First-principles data

Crystal	Symmetry	System	Functional	Remark	Minimum Griffith mode-I fracture toughness over crack-front directions [MPa m^0.5]	Griffith fracture toughness K_Ic (max. over crack front orientations) [MPa m^0.5]
ZrB2	P6/mmm	cleavage on the (10-10) plane, AlB2-type structure	r2SCAN	this method missed its lab check; r2SCAN probably overstates the clean faces' magnetism; leaves out plastic flow and lattice trapping	2.01	2.05
V	No. 229	cleavage along the (100) plane	r2SCAN	this method missed its lab check; r2SCAN probably overstates the clean faces' magnetism; leaves out plastic flow and lattice trapping	0.69	0.71